First-principles data

At the LAK on r²SCAN geometries level, a Zn atom (bonded to 4 O at 1.91 to 2.05 Å) in low-density a-InGaZnO4 model with ρ = 5.53 g·cm⁻³ (defect-free, quenched sample 7) (remark: such values missed their lab check; a learned potential made the glass) shows a quadrupole coupling C_Q of ⁶⁷Zn of 22.3 MHz.
At the r2SCAN level, a Zn atom (bonded to 4 O at 1.98 to 2.03 Å) in amorphous In-Zn-O with In:Zn = 1:3 (defect-free, quenched sample 2) (remark: such values missed their lab check; a learned potential made the glass) shows a quadrupole coupling C_Q of ⁶⁷Zn of 16.4 MHz and a field-gradient asymmetry η of 0.56.